Within r2SCAN meta-GGA, Ca23Ge4TeO32 [Amm2] is found to have a volume per atom of 14.0 Å³/atom.
Within r²SCAN+rVV10, Li4MgAl [P3m1] is found to have a G-modulus of 18 GPa and an elastic modulus of 45 GPa.
the Nb4SiC3 (20-21) surface [P6_3/mmc] was studied in r2SCAN meta-GGA, where its surface energy σ equals 2.21 J m-2.
CrCu63 [Fm-3m] was studied in r2SCAN meta-GGA, where its G-modulus equals 59 GPa and its elastic modulus equals 158 GPa.
Within r2SCAN meta-GGA, the (10-11) surface of Zr9Mo4B [P63/mmc] is found to have a work function φ of 3.76 eV.
Within r²SCAN+rVV10, the indium monofluoride (101) surface [Pbcm] is found to have a surface energy σ of 0.31 J m-2.
Within r²SCAN+U+rVV10, fingerite (Cu11V6O26) is found to have a formation enthalpy of -1.55 eV per atom.
Within r²SCAN+rVV10, the (100) surface of CaAl(HAsO4)(AsO4)·2H2O [P21] (remark: perhaps lowered by a distortion) is found to have a surface energy σ of 0.80 J m-2.
Ba7Sr8VO16 [R-3m] was studied in r²SCAN0, where its D_calc equals 5.61 g/cm^3 and its energy relative to competing phases equals 70 meV/atom.
Within r2SCAN meta-GGA, Cu4Se5S [Pmmn] is found to have an incompressibility of 72 GPa.
ZnAlAsS [R3m] was studied in HSE06+D3, where its formation enthalpy equals -0.75 eV per atom.
the Ge5Te6 (010) surface [C2/m] was studied in r2SCAN meta-GGA, where its E_vac − E_VBM equals 4.62 eV.